Computed values

Q: What does r2SCAN+D4 give for γ-gallium selenide?
A: The crystallographic density Dx is 5.01 g cm⁻³ and the energy above the convex hull of competing phases is -92 meV atom⁻¹.
Measurements on GaSe (hexagonal, layered) find a density of 5.03 g/cm³.